Simulation summary

Task: estimate the r2SCAN+rVV10 result for the band of the antisymmetric deformation of CH3 bonded to N (12 modes per cell) at the reacting site after the step Al-O-H* + Hf(NMe2)4 → Al-O-Hf(NMe2)3* + HNMe2 (earlier: AlMe3 monomer binds at O-H and loses Me as CH4, then H2O replaces the grafted group's Me with OH, releasing CH4 (twice)) on α-cristobalite SiO2(101) surface with 4.9 single silanol groups per nm² (cell area 1.6 nm²) (remark: such values missed their lab check in r2SCAN+rVV10; the product may have lower forms).
Answer: intensity-weighted average harmonic wavenumber 1476 cm-1 and harmonic frequency of the deuterated isotopologue (D replacing H) 1061 cm-1